orthorhombic V11Cu (space group Immm, #71) / PBEsol / Voigt–Reuss–Hill shear modulus: 43.35 GPa / VRH Young's modulus: 121.0 GPa / Poisson's ratio (Voigt–Reuss–Hill average): 0.396 / longitudinal wave speed c_L in a polycrystal: 6.108 km s⁻¹ / transverse acoustic velocity v_T in polycrystalline form: 2.537 km s⁻¹ / θ_D from the mean sound velocity: 365.1 K
hexagonal InP (space group P63/mmc, #194) / GFN1-xTB (tight binding) / Voigt–Reuss–Hill shear modulus: 43.76 GPa / VRH Young's modulus: 113.3 GPa / elastic stiffness c11: 120.5 GPa / elastic stiffness c12: 67.09 GPa / elastic stiffness c13: 71.94 GPa / elastic stiffness c33: 176.8 GPa; vs expt.: InP (F-43m): shear modulus 33 GPa, Young's modulus 89 GPa
rhombohedral SnBi2ZrO6 (space group R3, #146) / MACE-MPA-0+D3(BJ) (machine-learned potential) / Voigt–Reuss–Hill shear modulus: 11.26 GPa / VRH Young's modulus: 32.08 GPa / elastic stiffness c11: 147.1 GPa / elastic stiffness c12: 131.9 GPa / elastic stiffness c13: 49.21 GPa / elastic stiffness c33: 52.80 GPa
hexagonal Ti3TaAl2N2 (space group P-6m2, #187) / PET-OMat-S (machine-learned potential) / Voigt–Reuss–Hill shear modulus: 106.7 GPa / VRH Young's modulus: 260.8 GPa / maximum phonon frequency at Γ (simulation cell): 587.6 1/cm / total-energy difference E − E(ordered P3m1): 3.368 meV atom⁻¹ / Poisson's ratio (Voigt–Reuss–Hill average): 0.223 / longitudinal wave speed c_L in a polycrystal: 6.914 km s⁻¹
AuPd2InSn4 (space group P-3m1) / MACE-MPA-0 (machine-learned potential) / Voigt–Reuss–Hill shear modulus: 17.87 GPa / VRH Young's modulus: 49.27 GPa / elastic stiffness c11: 85.87 GPa / elastic stiffness c12: 60.51 GPa / elastic stiffness c13: 50.38 GPa / elastic stiffness c33: 116.9 GPa
monoclinic Zr2YSe4 (space group P2/m, #10) / MACE-MPA-0 (machine-learned potential) / Voigt–Reuss–Hill shear modulus: 34.66 GPa / VRH Young's modulus: 88.27 GPa / Poisson's ratio (Voigt–Reuss–Hill average): 0.273 / longitudinal wave speed c_L in a polycrystal: 4.458 km s⁻¹ / transverse acoustic velocity v_T in polycrystalline form: 2.490 km s⁻¹ / θ_D from the mean sound velocity: 282.6 K
Rh3Co (space group P63/mmc) / PET-OMat-S (machine-learned potential) / Voigt–Reuss–Hill shear modulus: 95.43 GPa / VRH Young's modulus: 249.5 GPa / elastic stiffness c11: 355.3 GPa / elastic stiffness c12: 138.9 GPa / elastic stiffness c13: 142.4 GPa / elastic stiffness c33: 385.1 GPa
monoclinic Tl2Cu2HfSe4 (space group C2/m, #12) / SevenNet-0 (machine-learned potential) / Voigt–Reuss–Hill shear modulus: 7.81 GPa / VRH Young's modulus: 20.71 GPa / Poisson's ratio (Voigt–Reuss–Hill average): 0.326 / longitudinal wave speed c_L in a polycrystal: 1.951 km s⁻¹ / transverse acoustic velocity v_T in polycrystalline form: 0.993 km s⁻¹ / θ_D from the mean sound velocity: 114.9 K
CaCdO2 (space group P4/mmm) / PBEsol / Voigt–Reuss–Hill shear modulus: 66.39 GPa / VRH Young's modulus: 169.8 GPa / elastic stiffness c11: 214.6 GPa / elastic stiffness c12: 90.17 GPa / elastic stiffness c13: 78.66 GPa
trigonal ZrSn2S6 (space group P-31m, #162) / vdW-DF2 / Voigt–Reuss–Hill shear modulus: 14.01 GPa / VRH Young's modulus: 36.10 GPa / elastic stiffness c11: 89.32 GPa / elastic stiffness c12: 30.83 GPa / elastic stiffness c13: 10.70 GPa
orthorhombic Hf2ZrGeO8 (space group Cmmm, #65) / MACE-MPA-0 (machine-learned potential) / Voigt–Reuss–Hill shear modulus: 96.29 GPa / VRH Young's modulus: 247.8 GPa / Poisson's ratio (Voigt–Reuss–Hill average): 0.287 / longitudinal wave speed c_L in a polycrystal: 6.586 km s⁻¹ / transverse acoustic velocity v_T in polycrystalline form: 3.602 km s⁻¹ / θ_D from the mean sound velocity: 520.9 K
monoclinic Li4Hf2Se5S (space group Pm, #6) / PET-OMat-S (machine-learned potential) / Voigt–Reuss–Hill shear modulus: 18.07 GPa / VRH Young's modulus: 46.35 GPa / Poisson's ratio (Voigt–Reuss–Hill average): 0.283 / longitudinal wave speed c_L in a polycrystal: 3.302 km s⁻¹ / transverse acoustic velocity v_T in polycrystalline form: 1.817 km s⁻¹ / θ_D from the mean sound velocity: 220.2 K
rhombohedral Hf5C4O (space group R-3m, #166) / SevenNet-l3i5 (machine-learned potential) / Voigt–Reuss–Hill shear modulus: 108.2 GPa / VRH Young's modulus: 277.7 GPa / elastic stiffness c11: 385.7 GPa / elastic stiffness c12: 143.9 GPa / elastic stiffness c13: 128.4 GPa / elastic stiffness c33: 357.0 GPa
orthorhombic Ti4Au (space group Fmmm, #69) / PET-OMat-S (machine-learned potential) / Voigt–Reuss–Hill shear modulus: 48.03 GPa / VRH Young's modulus: 125.7 GPa / Poisson's ratio (Voigt–Reuss–Hill average): 0.309 / longitudinal wave speed c_L in a polycrystal: 4.811 km s⁻¹ / transverse acoustic velocity v_T in polycrystalline form: 2.531 km s⁻¹ / θ_D from the mean sound velocity: 326.4 K
BaZrPd2Sb2 (space group P-3m1) / MACE-MPA-0 (machine-learned potential) / Voigt–Reuss–Hill shear modulus: 26.26 GPa / VRH Young's modulus: 68.34 GPa / elastic stiffness c11: 119.7 GPa / elastic stiffness c12: 48.90 GPa / elastic stiffness c13: 32.20 GPa / elastic stiffness c33: 72.43 GPa
tetragonal Pb3CdSe4 (space group I4/mmm, #139) / MACE-MPA-0 (machine-learned potential) / Voigt–Reuss–Hill shear modulus: 21.75 GPa / VRH Young's modulus: 56.07 GPa / elastic stiffness c11: 89.89 GPa / elastic stiffness c12: 15.96 GPa / elastic stiffness c13: 21.64 GPa / elastic stiffness c33: 101.1 GPa
MgCu2TiTe4 (space group I-42m) / PBEsol / Voigt–Reuss–Hill shear modulus: 11.28 GPa / VRH Young's modulus: 31.58 GPa / elastic stiffness c11: 63.53 GPa / elastic stiffness c12: 47.61 GPa / elastic stiffness c13: 46.46 GPa
PdNi2 (space group C2/m) / EAM (force field) / Voigt–Reuss–Hill shear modulus: 49.18 GPa / VRH Young's modulus: 132.8 GPa / Poisson's ratio (Voigt–Reuss–Hill average): 0.350 / longitudinal wave speed c_L in a polycrystal: 4.623 km s⁻¹ / transverse acoustic velocity v_T in polycrystalline form: 2.220 km s⁻¹ / θ_D from the mean sound velocity: 320.9 K
monoclinic LuSc5SiSe3S2 (space group Cm, #8) / PET-OMat-S (machine-learned potential) / Voigt–Reuss–Hill shear modulus: 45.92 GPa / VRH Young's modulus: 115.9 GPa / Poisson's ratio (Voigt–Reuss–Hill average): 0.262 / longitudinal wave speed c_L in a polycrystal: 5.325 km s⁻¹ / transverse acoustic velocity v_T in polycrystalline form: 3.025 km s⁻¹ / θ_D from the mean sound velocity: 368.2 K
tetragonal AgGaSe2 (space group P42/m, #84), at the lattice parameters of AgAlSe2 / PBEsol / Voigt–Reuss–Hill shear modulus: 3.45 GPa / VRH Young's modulus: 9.43 GPa / elastic stiffness c11: 17.13 GPa / elastic stiffness c12: 6.15 GPa / elastic stiffness c13: 6.26 GPa
In3Al2P4As (space group Imm2) / PET-OMat-S (machine-learned potential) / Voigt–Reuss–Hill shear modulus: 35.35 GPa / VRH Young's modulus: 89.76 GPa / Poisson's ratio (Voigt–Reuss–Hill average): 0.270 / calculated Vickers hardness (empirical relation): 5.337 GPa / longitudinal wave speed c_L in a polycrystal: 5.269 km s⁻¹ / transverse acoustic velocity v_T in polycrystalline form: 2.958 km s⁻¹
trigonal MgHg7S5Se3 (space group P3m1, #156) / SevenNet-0 (machine-learned potential) / Voigt–Reuss–Hill shear modulus: 12.51 GPa / VRH Young's modulus: 34.38 GPa / elastic stiffness c11: 64.38 GPa / elastic stiffness c12: 40.19 GPa / elastic stiffness c13: 32.51 GPa / elastic stiffness c33: 71.98 GPa
monoclinic Hg4SSeTe2 (space group C2/m, #12) / PET-OMat-S (machine-learned potential) / Voigt–Reuss–Hill shear modulus: 14.78 GPa / VRH Young's modulus: 40.04 GPa / Poisson's ratio (Voigt–Reuss–Hill average): 0.354 / longitudinal wave speed c_L in a polycrystal: 2.659 km s⁻¹ / transverse acoustic velocity v_T in polycrystalline form: 1.262 km s⁻¹ / θ_D from the mean sound velocity: 142.4 K
Ca4ZnPb2 (space group R-3m) / N12 / Voigt–Reuss–Hill shear modulus: 19.83 GPa / VRH Young's modulus: 48.97 GPa / elastic stiffness c11: 58.57 GPa / elastic stiffness c12: 18.96 GPa / elastic stiffness c13: 15.12 GPa / elastic stiffness c33: 61.38 GPa